{"compound": "Sc2TeSe", "space_group": "R-3m", "method": "HSE06", "calculated electronic band gap [eV]": 0.00}
{"compound": "Ti3VAl2C2", "space_group": "P-3m1", "method": "HSE06", "DOS within ~0.4 eV of EF [states/eV per atom]": 0.290, "shear modulus (VRH average) [GPa]": 132.0, "E_VRH [GPa]": 312.9, "C11 [GPa]": 353.9, "C12 [GPa]": 74.04, "C13 [GPa]": 81.30}